r²SCAN + SOC + Boltzmann transport with a constant mean free path predicts that rhombohedral KCu4Sb2 (potassium copper antimonide) (R-3m) (at the r2SCAN equilibrium geometry) (remark: the same calculation in r2SCAN missed its lab check; the mean Hall coefficient's sign depends on the scattering that is assumed; so anisotropic that a polycrystal's value can lie far from the mean; numerically unsure, as it hardly conducts in one direction) has an ordinary weak-field Hall coefficient at 295 K (negative if electron-like) (field along a) of 18.5 ×10⁻¹⁰ m³/C, an ordinary weak-field Hall coefficient at 295 K (negative if electron-like) (field along c) of 5.84 ×10⁻¹⁰ m³/C and an ordinary weak-field Hall coefficient at 295 K (negative if electron-like) (averaged over directions) of 14.2 ×10⁻¹⁰ m³/C.